Simulation summary

## gas-phase formation of Pt(CH$_{2}$CHCH$_{2}$)(NH$_{2}$NH) and CH$_{3}$CHCH$_{2}$ from Pt(CH$_{2}$CHCH$_{2}$)$_{2}$ and N$_{2}$H$_{4}$ by protonolysis
transition-state theory with Eckart tunneling on PW6B95-D3(BJ)//ωB97X-D3(BJ) results
remark: the same calculation in ωB97M-V missed its lab check on rates
log10 rate constant (cm3 molecule-1 s-1, 100 °C, high-P limit): -23.3
log10 rate constant (cm3 molecule-1 s-1, 200 °C, high-P limit): -21.5
log10 rate constant (cm3 molecule-1 s-1, 300 °C, high-P limit): -20.2
log10 rate constant (cm3 molecule-1 s-1, 400 °C, high-P limit): -19.2